Computed values

Q: What does harmonic transition-state theory on optB88-vdW//rev-vdW-DF2 give for the reaction Al(N(CH3)2)3* + CuI* → Al(N(CH3)2)3I* + Cu* on Al-terminated θ-CuAl2(001) (remark: the same calculation in rev-vdW-DF2 missed its lab check on barriers; the saddle is only one stage's, and another may be higher; DFT didn't follow the whole path)?
A: The 200 °C forward rate constant per site at unit coverages, log10(k/s⁻¹) is -1.5, the 300 °C forward rate constant per site at unit coverages, log10(k/s⁻¹) is 0.8 and the 400 °C forward rate constant per site at unit coverages, log10(k/s⁻¹) is 2.4.